tetragonal TaNb in P4/nmm; DFT-LDA (remark: doubtful: it includes the strain energy of another functional's geometry); energy relative to the ordered Fd-3m structure: -8.011 meV atom⁻¹
tetragonal NbW in P4/nmm; RPA@r2SCAN; energy relative to the ordered Fd-3m structure: 21.61 meV atom⁻¹